Relaxed structures from a DFT study of interstitial He at the 1/2⟨110⟩ 60° dislocation in Au (Fm-3m)

They can include metastable forms and reference structures, such as a clean host or a free molecule. Learned potentials proposed many of the starting structures, and made any amorphous part.

The defect in the perfect supercell (Au243He), relaxed in PBEsol with the first 30 atoms held:
244
Lattice="22.5026 0 1.4436 12.5015 21.2157 1.4436 0 0 8.6613" pbc="T T T"
Au 9.168 2.357 1.444
Au 10.835 4.715 1.444
Au 10.001 0 2.887
Au 8.334 4.715 2.887
Au 13.335 4.715 2.887
Au 5.001 7.072 2.887
Au 21.669 9.429 2.887
Au 23.336 11.787 2.887
Au 9.168 2.357 4.331
Au 10.835 4.715 4.331
Au 24.17 9.429 4.331
Au 22.503 14.144 4.331
Au 10.001 0 5.774
Au 8.334 4.715 5.774
Au 13.335 4.715 5.774
Au 5.001 7.072 5.774
Au 21.669 9.429 5.774
Au 23.336 11.787 5.774
Au 9.168 2.357 7.218
Au 10.835 4.715 7.218
Au 24.17 9.429 7.218
Au 22.503 14.144 7.218
Au 10.001 0 8.661
Au 8.334 4.715 8.661
Au 13.335 4.715 8.661
Au 5.001 7.072 8.661
Au 21.669 9.429 8.661
Au 23.336 11.787 8.661
Au 24.17 9.429 10.105
Au 22.503 14.144 10.105
Au 2.531 0.048 1.446
Au 7.508 0.005 1.443
Au 12.491 0.004 1.445
Au 17.469 0.021 1.427
Au 4.176 2.374 1.444
Au 14.16 2.362 1.447
Au 19.151 2.418 1.422
Au 5.836 4.719 1.443
Au 15.831 4.723 1.446
Au 7.499 7.071 1.443
Au 12.5 7.064 1.444
Au 17.5 7.088 1.446
Au 9.162 9.421 1.444
Au 10.825 11.761 1.442
Au 15.841 11.781 1.445
Au 12.531 14.049 1.41
Au 14.175 16.496 1.449
Au 14.172 9.41 1.45
Au 19.959 0.146 2.804
Au 11.651 16.311 2.76
Au 13.49 18.933 2.774
Au 5.016 0.005 2.887
Au 14.991 0.004 2.888
Au 1.661 2.363 2.886
Au 6.673 2.362 2.887
Au 11.664 2.36 2.889
Au 16.663 2.365 2.887
Au 21.688 2.38 2.896
Au 3.337 4.721 2.887
Au 18.33 4.742 2.889
Au 23.343 4.724 2.887
Au 9.998 7.066 2.887
Au 15.003 7.068 2.889
Au 20.004 7.082 2.886
Au 25.006 7.075 2.886
Au 6.663 9.424 2.888
Au 11.665 9.414 2.888
Au 16.671 9.435 2.888
Au 26.669 9.428 2.887
Au 8.319 11.771 2.89
Au 13.34 11.76 2.895
Au 18.34 11.79 2.889
Au 28.332 11.783 2.885
Au 9.964 14.095 2.893
Au 15.006 14.133 2.886
Au 20.006 14.142 2.888
Au 25.001 14.138 2.887
Au 29.997 14.141 2.883
Au 16.68 16.498 2.885
Au 21.667 16.497 2.888
Au 26.659 16.492 2.886
Au 31.65 16.502 2.889
Au 18.355 18.86 2.892
Au 23.328 18.855 2.889
Au 28.28 18.855 2.866
Au 33.37 18.834 2.985
Au 2.53 0.047 4.326
Au 7.509 0.006 4.331
Au 12.497 0.003 4.331
Au 17.497 0.003 4.331
Au 4.175 2.374 4.329
Au 14.165 2.359 4.331
Au 19.155 2.408 4.331
Au 5.835 4.718 4.331
Au 15.834 4.716 4.331
Au 20.84 4.734 4.33
Au 7.5 7.069 4.331
Au 12.5 7.065 4.331
Au 17.501 7.087 4.331
Au 22.506 7.078 4.33
Au 9.164 9.42 4.331
Au 14.171 9.416 4.331
Au 19.171 9.435 4.33
Au 10.836 11.764 4.332
Au 15.84 11.785 4.332
Au 20.84 11.786 4.331
Au 25.833 11.783 4.331
Au 12.507 14.118 4.333
Au 17.503 14.144 4.331
Au 27.497 14.134 4.331
Au 14.183 16.49 4.33
Au 19.173 16.497 4.33
Au 24.164 16.495 4.331
Au 29.158 16.477 4.342
He 12.065 17.943 4.323
Au 30.693 18.85 4.255
Au 15.858 18.858 4.329
Au 20.841 18.858 4.331
Au 25.813 18.856 4.331
Au 12.486 21.139 4.329
Au 5.015 0.014 5.775
Au 14.992 0.003 5.773
Au 1.666 2.363 5.779
Au 6.67 2.364 5.775
Au 11.664 2.36 5.773
Au 16.663 2.364 5.774
Au 21.688 2.381 5.763
Au 3.334 4.718 5.775
Au 18.33 4.742 5.773
Au 23.342 4.724 5.774
Au 9.998 7.066 5.775
Au 15.003 7.068 5.773
Au 20.005 7.082 5.776
Au 25.005 7.074 5.774
Au 6.662 9.424 5.774
Au 11.665 9.413 5.775
Au 16.671 9.434 5.774
Au 26.666 9.426 5.774
Au 8.319 11.771 5.774
Au 13.34 11.761 5.769
Au 18.34 11.79 5.774
Au 28.329 11.78 5.775
Au 9.963 14.095 5.771
Au 15.007 14.134 5.777
Au 20.006 14.141 5.774
Au 25 14.139 5.774
Au 29.995 14.147 5.775
Au 16.679 16.498 5.774
Au 21.668 16.498 5.774
Au 26.657 16.492 5.774
Au 31.748 16.547 5.776
Au 18.354 18.86 5.768
Au 23.33 18.857 5.773
Au 28.285 18.855 5.774
Au 32.883 19.194 5.781
Au 19.958 0.151 5.86
Au 11.649 16.318 5.9
Au 13.486 18.934 5.881
Au 7.51 0.007 7.217
Au 12.492 0.003 7.215
Au 17.469 0.021 7.235
Au 22.492 0.017 7.217
Au 4.167 2.361 7.218
Au 14.159 2.362 7.214
Au 19.151 2.42 7.242
Au 5.834 4.718 7.217
Au 15.832 4.722 7.216
Au 20.841 4.731 7.219
Au 7.499 7.071 7.218
Au 12.501 7.064 7.218
Au 17.5 7.088 7.216
Au 22.506 7.076 7.219
Au 9.162 9.421 7.219
Au 14.173 9.41 7.212
Au 19.17 9.438 7.217
Au 10.826 11.763 7.221
Au 15.841 11.781 7.218
Au 20.84 11.787 7.218
Au 25.833 11.782 7.218
Au 17.509 14.141 7.216
Au 27.497 14.134 7.219
Au 14.177 16.497 7.211
Au 19.175 16.498 7.217
Au 24.164 16.495 7.218
Au 29.156 16.477 7.208
Au 15.916 18.86 7.246
Au 20.847 18.858 7.212
Au 25.811 18.857 7.217
Au 12.53 14.053 7.251
Au 30.687 18.849 7.296
Au 33.369 18.835 8.566
Au 5.016 0.014 8.658
Au 14.975 0.012 8.661
Au 1.666 2.363 8.656
Au 6.67 2.364 8.66
Au 11.665 2.36 8.661
Au 16.647 2.378 8.662
Au 21.657 2.36 8.661
Au 3.334 4.718 8.66
Au 23.337 4.716 8.661
Au 18.326 4.753 8.662
Au 9.997 7.066 8.661
Au 15.003 7.07 8.661
Au 20.004 7.087 8.662
Au 25.005 7.073 8.661
Au 6.663 9.427 8.662
Au 11.663 9.41 8.662
Au 16.67 9.432 8.662
Au 26.669 9.428 8.662
Au 13.355 11.725 8.661
Au 8.33 11.783 8.662
Au 18.339 11.789 8.662
Au 28.332 11.783 8.664
Au 10.007 14.143 8.663
Au 15.02 14.143 8.662
Au 20.006 14.142 8.661
Au 25.001 14.139 8.662
Au 29.997 14.14 8.668
Au 11.666 16.513 8.661
Au 16.676 16.486 8.66
Au 21.669 16.498 8.661
Au 26.658 16.49 8.663
Au 31.649 16.503 8.662
Au 13.321 18.855 8.659
Au 18.387 18.858 8.66
Au 23.328 18.855 8.66
Au 28.276 18.854 8.684
Au 15.002 21.211 8.66
Au 22.493 0.017 10.103
Au 20.841 4.731 10.102
Au 22.507 7.076 10.104
Au 19.17 9.438 10.106
Au 20.84 11.787 10.104
Au 25.834 11.783 10.104
Au 17.509 14.14 10.108
Au 27.501 14.142 10.106
Au 19.175 16.497 10.104
Au 24.16 16.494 10.106
Au 29.163 16.51 10.106
Au 15.919 18.86 10.073
Au 20.846 18.858 10.108
Au 25.803 18.855 10.106
Au 30.867 18.867 10.106
Au 32.504 21.182 10.106

The defect in the perfect supercell (Au243He), relaxed in PBEsol with the first 33 atoms held:
244
Lattice="22.5026 0 1.4436 12.5015 21.2157 1.4436 0 0 8.6613" pbc="T T T"
Au 9.168 2.357 1.444
Au 5.834 4.715 1.444
Au 10.835 4.715 1.444
Au 8.334 4.715 2.887
Au 5.001 7.072 2.887
Au 15.002 7.072 2.887
Au 25.003 7.072 2.887
Au 21.669 9.429 2.887
Au 9.168 2.357 4.331
Au 5.834 4.715 4.331
Au 10.835 4.715 4.331
Au 19.169 9.429 4.331
Au 24.17 9.429 4.331
Au 20.836 11.787 4.331
Au 8.334 4.715 5.774
Au 5.001 7.072 5.774
Au 15.002 7.072 5.774
Au 25.003 7.072 5.774
Au 21.669 9.429 5.774
Au 9.168 2.357 7.218
Au 5.834 4.715 7.218
Au 10.835 4.715 7.218
Au 19.169 9.429 7.218
Au 24.17 9.429 7.218
Au 20.836 11.787 7.218
Au 8.334 4.715 8.661
Au 5.001 7.072 8.661
Au 15.002 7.072 8.661
Au 25.003 7.072 8.661
Au 21.669 9.429 8.661
Au 19.169 9.429 10.105
Au 24.17 9.429 10.105
Au 20.836 11.787 10.105
Au 0.008 0.006 0.012
Au 2.531 0.001 1.435
Au 7.508 0.002 1.444
Au 12.497 0.005 1.445
Au 17.475 0.055 1.41
Au 4.182 2.362 1.439
Au 14.164 2.361 1.444
Au 15.829 4.723 1.448
Au 7.5 7.067 1.442
Au 12.502 7.066 1.444
Au 17.5 7.078 1.445
Au 9.169 9.417 1.442
Au 14.173 9.419 1.447
Au 15.84 11.783 1.442
Au 12.534 14.06 1.391
Au 19.166 2.373 1.452
Au 10.832 11.771 1.454
Au 11.867 16.355 2.788
Au 5.017 0.006 2.889
Au 10.002 0.002 2.889
Au 15 0.002 2.885
Au 0.116 0.16 2.884
Au 1.713 2.421 2.887
Au 6.675 2.36 2.887
Au 11.666 2.36 2.887
Au 16.662 2.368 2.892
Au 21.66 2.386 2.878
Au 3.346 4.732 2.887
Au 13.334 4.715 2.888
Au 18.331 4.727 2.889
Au 23.335 4.729 2.883
Au 10.002 7.066 2.888
Au 20.002 7.078 2.887
Au 6.668 9.415 2.884
Au 11.669 9.417 2.89
Au 16.67 9.431 2.886
Au 26.67 9.428 2.886
Au 8.343 11.76 2.88
Au 13.341 11.77 2.892
Au 18.338 11.784 2.885
Au 23.331 11.784 2.886
Au 28.334 11.784 2.891
Au 15.005 14.141 2.88
Au 20 14.142 2.889
Au 24.989 14.141 2.886
Au 29.998 14.137 2.9
Au 10.005 14.165 2.898
Au 16.686 16.499 2.891
Au 21.666 16.501 2.892
Au 26.654 16.5 2.896
Au 31.653 16.48 2.867
Au 13.315 18.843 2.896
Au 18.346 18.86 2.89
Au 23.329 18.862 2.892
Au 28.275 18.867 2.854
Au 33.349 18.881 2.863
Au 2.537 0.014 4.345
Au 7.506 0.002 4.332
Au 12.499 0.003 4.329
Au 17.499 0.017 4.341
Au 4.184 2.365 4.337
Au 14.165 2.359 4.329
Au 19.168 2.38 4.325
Au 15.833 4.718 4.332
Au 20.835 4.732 4.331
Au 7.501 7.065 4.331
Au 12.503 7.067 4.332
Au 17.5 7.077 4.331
Au 22.503 7.08 4.33
Au 9.168 9.414 4.332
Au 14.17 9.424 4.331
Au 10.831 11.771 4.326
Au 15.839 11.784 4.327
Au 25.821 11.782 4.327
Au 12.509 14.116 4.347
Au 17.506 14.141 4.327
Au 22.496 14.143 4.331
Au 27.472 14.142 4.324
Au 14.196 16.503 4.343
Au 19.173 16.501 4.333
Au 24.159 16.501 4.335
Au 29.166 16.51 4.335
Au 15.85 18.867 4.325
Au 20.838 18.861 4.334
Au 25.824 18.862 4.336
Au 30.7 18.953 4.264
Au 32.496 21.212 4.334
He 32.582 17.638 4.881
Au 11.612 16.544 5.673
Au 0.001 0.002 5.776
Au 5.015 0.004 5.781
Au 10.002 0.003 5.774
Au 14.994 0.006 5.767
Au 19.958 0.108 5.839
Au 1.67 2.361 5.776
Au 6.673 2.361 5.777
Au 11.665 2.361 5.772
Au 16.668 2.363 5.777
Au 21.672 2.399 5.788
Au 3.335 4.717 5.777
Au 13.334 4.714 5.773
Au 18.332 4.729 5.773
Au 23.338 4.733 5.78
Au 10.001 7.066 5.775
Au 20.002 7.079 5.775
Au 6.667 9.413 5.78
Au 11.67 9.419 5.775
Au 16.671 9.428 5.772
Au 26.658 9.412 5.774
Au 28.292 11.725 5.775
Au 8.334 11.75 5.79
Au 13.338 11.777 5.775
Au 18.34 11.784 5.771
Au 23.328 11.783 5.774
Au 29.891 13.986 5.774
Au 10.035 14.063 5.827
Au 15.013 14.137 5.765
Au 20.004 14.142 5.774
Au 24.986 14.138 5.777
Au 16.677 16.502 5.775
Au 21.667 16.501 5.776
Au 26.647 16.495 5.771
Au 13.428 18.854 5.829
Au 18.346 18.86 5.776
Au 23.335 18.861 5.777
Au 28.319 18.856 5.785
Au 31.419 16.198 5.963
Au 33.549 19.201 5.972
Au 30.896 18.819 7.129
Au 2.503 0.002 7.22
Au 7.509 0.002 7.22
Au 12.495 0.005 7.213
Au 4.168 2.358 7.218
Au 14.162 2.363 7.213
Au 19.148 2.4 7.241
Au 15.831 4.722 7.215
Au 20.834 4.731 7.224
Au 7.5 7.067 7.22
Au 12.503 7.065 7.218
Au 17.501 7.078 7.218
Au 22.504 7.078 7.22
Au 9.169 9.415 7.224
Au 14.173 9.419 7.213
Au 10.851 11.756 7.236
Au 15.844 11.778 7.21
Au 25.82 11.778 7.224
Au 17.511 14.138 7.211
Au 22.497 14.142 7.22
Au 27.465 14.128 7.234
Au 12.516 14.156 7.208
Au 14.164 16.484 7.209
Au 19.178 16.502 7.215
Au 24.156 16.5 7.22
Au 15.871 18.853 7.237
Au 20.842 18.86 7.218
Au 25.832 18.859 7.221
Au 29.057 16.508 7.282
Au 13.351 11.75 8.649
Au 15.024 14.128 8.644
Au 11.677 16.495 8.642
Au 16.706 16.497 8.65
Au 5.014 0.003 8.66
Au 10.004 0.003 8.662
Au 14.983 0.014 8.651
Au 19.996 0.021 8.677
Au 1.67 2.36 8.664
Au 6.672 2.36 8.66
Au 11.665 2.36 8.661
Au 16.653 2.383 8.657
Au 21.67 2.361 8.664
Au 3.335 4.716 8.661
Au 13.334 4.714 8.662
Au 18.329 4.732 8.668
Au 23.336 4.715 8.662
Au 10.002 7.065 8.662
Au 20.001 7.08 8.662
Au 6.668 9.429 8.663
Au 11.671 9.413 8.666
Au 16.67 9.43 8.661
Au 26.669 9.427 8.665
Au 8.333 11.785 8.665
Au 18.339 11.783 8.66
Au 23.33 11.783 8.664
Au 28.334 11.783 8.665
Au 10.007 14.127 8.678
Au 20.002 14.142 8.661
Au 24.987 14.14 8.669
Au 30.001 14.144 8.665
Au 21.664 16.502 8.664
Au 26.624 16.507 8.685
Au 31.674 16.504 8.693
Au 13.353 18.858 8.678
Au 18.353 18.861 8.667
Au 23.33 18.86 8.66
Au 28.341 18.877 8.659
Au 33.336 18.856 8.695
Au 29.988 21.204 8.658
Au 20.834 4.728 10.103
Au 22.504 7.077 10.103
Au 25.835 11.786 10.106
Au 17.507 14.14 10.104
Au 22.494 14.142 10.107
Au 27.498 14.142 10.11
Au 14.255 16.496 10.056
Au 19.179 16.499 10.11
Au 24.15 16.502 10.113
Au 29.149 16.501 10.121
Au 15.85 18.865 10.114
Au 20.841 18.86 10.108
Au 25.809 18.865 10.1
Au 30.827 18.864 10.09

The defect in the perfect supercell (Au243He), relaxed in PBEsol with the first 30 atoms held:
244
Lattice="22.5026 0 1.4436 12.5015 21.2157 1.4436 0 0 8.6613" pbc="T T T"
Au 9.168 2.357 1.444
Au 5.834 4.715 1.444
Au 10.835 4.715 1.444
Au 17.502 7.072 1.444
Au 8.334 4.715 2.887
Au 13.335 4.715 2.887
Au 20.002 7.072 2.887
Au 25.003 7.072 2.887
Au 21.669 9.429 2.887
Au 9.168 2.357 4.331
Au 5.834 4.715 4.331
Au 10.835 4.715 4.331
Au 17.502 7.072 4.331
Au 22.503 7.072 4.331
Au 8.334 4.715 5.774
Au 13.335 4.715 5.774
Au 20.002 7.072 5.774
Au 25.003 7.072 5.774
Au 21.669 9.429 5.774
Au 9.168 2.357 7.218
Au 5.834 4.715 7.218
Au 10.835 4.715 7.218
Au 17.502 7.072 7.218
Au 22.503 7.072 7.218
Au 8.334 4.715 8.661
Au 13.335 4.715 8.661
Au 20.002 7.072 8.661
Au 25.003 7.072 8.661
Au 21.669 9.429 8.661
Au 22.503 7.072 10.105
Au 7.505 0.005 1.442
Au 12.498 0.005 1.444
Au 17.493 0.009 1.441
Au 4.175 2.362 1.442
Au 14.163 2.358 1.444
Au 19.163 2.377 1.448
Au 15.833 4.71 1.444
Au 7.497 7.068 1.443
Au 12.497 7.065 1.442
Au 9.159 9.419 1.442
Au 14.174 9.403 1.443
Au 15.839 11.778 1.44
Au 12.544 13.988 1.351
Au 10.813 11.762 1.452
Au 31.531 16.434 2.785
Au 33.351 19.017 2.77
Au 5.007 0.008 2.885
Au 10.002 0.003 2.886
Au 14.999 0.001 2.887
Au 19.996 0.021 2.882
Au 0.042 0.053 2.879
Au 1.684 2.372 2.884
Au 6.67 2.36 2.887
Au 11.665 2.361 2.887
Au 16.663 2.358 2.886
Au 21.667 2.374 2.884
Au 3.337 4.718 2.887
Au 18.332 4.723 2.887
Au 23.339 4.72 2.886
Au 4.999 7.068 2.887
Au 9.996 7.066 2.887
Au 15.005 7.059 2.886
Au 6.662 9.421 2.885
Au 11.662 9.412 2.886
Au 16.672 9.425 2.885
Au 26.667 9.424 2.886
Au 13.347 11.737 2.884
Au 8.337 11.78 2.885
Au 18.336 11.783 2.884
Au 23.333 11.782 2.885
Au 28.327 11.771 2.887
Au 15.005 14.139 2.881
Au 20.003 14.141 2.884
Au 24.991 14.136 2.885
Au 29.974 14.103 2.89
Au 10.013 14.22 2.888
Au 12.118 16.17 2.855
Au 16.718 16.503 2.884
Au 21.673 16.502 2.885
Au 26.647 16.499 2.891
Au 13.258 18.811 2.885
Au 18.348 18.867 2.884
Au 23.335 18.863 2.886
Au 28.321 18.862 2.886
Au 15.01 21.21 2.883
He 10.427 17.411 2.952
Au 2.508 0.001 4.333
Au 7.503 0.005 4.329
Au 12.498 0.004 4.329
Au 17.497 0.008 4.331
Au 4.173 2.359 4.332
Au 14.163 2.358 4.33
Au 19.163 2.38 4.322
Au 15.834 4.709 4.33
Au 20.838 4.724 4.33
Au 7.497 7.068 4.331
Au 12.498 7.065 4.331
Au 9.159 9.42 4.33
Au 14.173 9.404 4.327
Au 19.172 9.427 4.328
Au 24.166 9.425 4.329
Au 10.814 11.767 4.319
Au 15.839 11.777 4.326
Au 20.836 11.783 4.327
Au 25.827 11.78 4.329
Au 17.51 14.139 4.325
Au 22.498 14.14 4.327
Au 27.482 14.138 4.328
Au 19.19 16.503 4.327
Au 24.161 16.501 4.328
Au 29.143 16.5 4.329
Au 15.845 18.88 4.316
Au 20.841 18.865 4.329
Au 25.83 18.863 4.33
Au 30.818 18.867 4.331
Au 12.54 14.007 4.404
Au 14.304 16.507 4.398
Au 11.628 16.527 5.665
Au 5.003 0.002 5.772
Au 10.002 0.005 5.774
Au 14.994 0.004 5.77
Au 19.969 0.097 5.811
Au 1.671 2.357 5.772
Au 6.67 2.36 5.774
Au 11.667 2.361 5.774
Au 16.663 2.36 5.773
Au 21.679 2.38 5.775
Au 3.337 4.716 5.774
Au 18.331 4.729 5.768
Au 23.342 4.72 5.774
Au 5 7.071 5.775
Au 9.996 7.069 5.774
Au 15.004 7.059 5.771
Au 6.665 9.425 5.774
Au 11.662 9.416 5.774
Au 16.675 9.42 5.769
Au 26.665 9.422 5.773
Au 13.35 11.731 5.79
Au 8.332 11.779 5.778
Au 18.342 11.78 5.767
Au 23.332 11.781 5.772
Au 28.323 11.765 5.771
Au 10.007 14.125 5.776
Au 15.031 14.123 5.783
Au 20.009 14.14 5.769
Au 24.99 14.136 5.772
Au 29.962 14.087 5.77
Au 16.721 16.504 5.789
Au 21.676 16.503 5.77
Au 26.644 16.497 5.767
Au 13.355 18.855 5.772
Au 18.346 18.867 5.772
Au 23.337 18.864 5.772
Au 28.322 18.86 5.775
Au 31.493 16.412 5.895
Au 33.359 19.063 5.908
Au 2.505 0.001 7.21
Au 7.503 0.005 7.216
Au 12.498 0.004 7.217
Au 17.482 -0.001 7.218
Au 4.171 2.359 7.215
Au 14.164 2.359 7.217
Au 19.148 2.414 7.221
Au 15.834 4.713 7.217
Au 20.84 4.727 7.218
Au 7.498 7.07 7.217
Au 12.498 7.062 7.216
Au 9.165 9.427 7.217
Au 14.178 9.394 7.214
Au 19.171 9.427 7.216
Au 24.167 9.426 7.217
Au 10.844 11.783 7.216
Au 15.855 11.765 7.213
Au 20.835 11.784 7.215
Au 25.829 11.777 7.217
Au 17.526 14.131 7.213
Au 22.498 14.139 7.214
Au 27.481 14.127 7.219
Au 12.499 14.177 7.21
Au 14.137 16.491 7.209
Au 19.201 16.505 7.212
Au 24.155 16.5 7.212
Au 15.842 18.848 7.215
Au 20.846 18.866 7.214
Au 25.828 18.862 7.218
Au 30.83 18.86 7.209
Au 29.073 16.499 7.253
Au 19.975 0.079 8.632
Au 13.351 11.722 8.632
Au 15.033 14.121 8.637
Au 16.731 16.504 8.633
Au 0.033 0.037 8.663
Au 5.007 0.009 8.658
Au 10.002 0.004 8.659
Au 14.992 0.004 8.663
Au 1.68 2.368 8.66
Au 6.671 2.362 8.66
Au 11.666 2.361 8.661
Au 16.66 2.362 8.662
Au 21.677 2.373 8.658
Au 3.337 4.718 8.661
Au 18.33 4.729 8.667
Au 23.341 4.718 8.66
Au 5 7.071 8.66
Au 9.996 7.068 8.66
Au 15.005 7.059 8.663
Au 6.665 9.426 8.659
Au 11.661 9.414 8.658
Au 16.674 9.421 8.662
Au 26.667 9.425 8.661
Au 8.332 11.782 8.655
Au 18.342 11.78 8.662
Au 23.331 11.781 8.659
Au 28.334 11.781 8.659
Au 10.008 14.127 8.661
Au 20.009 14.141 8.66
Au 24.988 14.134 8.66
Au 29.999 14.148 8.66
Au 11.638 16.519 8.741
Au 21.675 16.503 8.66
Au 26.612 16.5 8.664
Au 31.68 16.503 8.664
Au 33.337 18.844 8.663
Au 13.354 18.854 8.66
Au 18.348 18.869 8.656
Au 23.335 18.863 8.66
Au 28.326 18.873 8.662
Au 34.998 21.213 8.658
Au 14.323 16.509 10.018
Au 20.838 4.724 10.104
Au 19.172 9.427 10.104
Au 24.168 9.426 10.104
Au 20.836 11.783 10.104
Au 25.831 11.779 10.102
Au 17.509 14.14 10.101
Au 22.498 14.139 10.103
Au 27.485 14.13 10.103
Au 19.193 16.503 10.102
Au 24.153 16.501 10.108
Au 29.091 16.498 10.079
Au 15.85 18.882 10.111
Au 20.841 18.865 10.102
Au 25.827 18.862 10.104
Au 30.824 18.862 10.11
